DFT results

crystal & theory & remark & W_sep [J/m²] \\
\hline
Σ7 (41-50)[0001] symmetric tilt grain boundary in hcp Ru & PBEsol & not checked against measurements & 5.21 \\
Σ3 (77-8)/(-1-14) ATGB with a [1-10] tilt axis in bcc-Mo & PBEsol & not checked against measurements & 5.90 \\